Computed values

| formula | case | method | remark | Bader charge of that O [e] |
|---|---|---|---|---|
| interstitial O in amorphous Ga2O3 | charge -1, with O bonded to Ga at 1.89 Å, Ga at 1.92 Å | r2SCAN | a learned potential made the glass | -0.93 |
| oxygen interstitial (O_i) in a-In-Ga-Zn-O with In:Ga:Zn = 4:2:3 | charge -1, with O bonded to Zn at 2.00 Å, Zn at 2.01 Å, In at 2.12 Å | r2SCAN | a learned potential made the glass | -1.11 |
| oxygen interstitial (O_i) in a-In-Ga-Zn-O with In:Ga:Zn = 3:1:1 | charge -1, with O bonded to Ga at 2.01 Å, In at 2.03 Å, In at 2.12 Å | r2SCAN | a learned potential made the glass | -1.15 |
| oxygen interstitial (O_i) in a-In-Ga-Zn-O with In:Ga:Zn = 5:1:3 | charge -1, with O bonded to Ga at 2.06 Å, Zn at 2.10 Å, In at 2.18 Å | r2SCAN | a learned potential made the glass | -0.97 |
| oxygen interstitial (O_i) in a-In-Ga-Zn-O with In:Ga:Zn = 2:1:2 | charge -1, with O bonded to Zn at 1.92 Å, In at 2.15 Å, In at 2.53 Å | r2SCAN | a learned potential made the glass | -0.84 |
| oxygen interstitial (O_i) in a-In-Ga-Zn-O with In:Ga:Zn = 10:1:1 | charge -1, with O bonded to In at 2.09 Å, In at 2.13 Å, In at 2.20 Å | r2SCAN | a learned potential made the glass | -1.19 |
| oxygen interstitial (O_i) in a-In-Ga-Zn-O with In:Ga:Zn = 1:2:1 | charge -1, with O bonded to Ga at 1.86 Å, Zn at 2.01 Å, In at 2.07 Å | r2SCAN | a learned potential made the glass | -1.26 |
| O at an interstitial site in amorphous In-Zn oxide (In:Zn = 1:1 at. ratio) | charge -1, with O bonded to Zn at 2.03 Å, In at 2.24 Å, Zn at 2.31 Å, In at 2.41 Å | r2SCAN | a learned potential made the glass | -0.93 |